r2SCAN run on monoclinic Mg₂ZnHgSe₄ (Cm, monoclinic), -2% uniaxial strain along [100] finished: volume = 25.9 Å³ per atom
LDA+SOC run on ZrCrAl6 (P4/mmm) finished: net moment = 0.17 μB per atom
HSE06 run on HgZn3Se4 (P-4m2) finished: volume = 24.6 Å³ per atom
PBEsol run on Na2ZnSiS4 (Pc), on the lattice of Ag2ZnSiS4 (remark: doubtful) finished: hole mass (harmonic mean over directions) = 1.972 m_e